Calculated properties

## C6H4BrNO (P21), at 2 GPa
r²SCAN+D3(BJ) results
remark: doubtful
electron effective mass: 5.07 m_e

## Mg4 Rb1 Sb3 (#123), -1% [001] uniaxial strain
r²SCAN+D4 results
electron effective mass: 0.37 m_e

## C7H9NO2S (P1), at 2 GPa
PBEsol+D3 results
electron effective mass: 2.10 m_e

## C1 Ca1 F1 O3 Rb1 (#187)
LDA results
electron effective mass: 0.56 m_e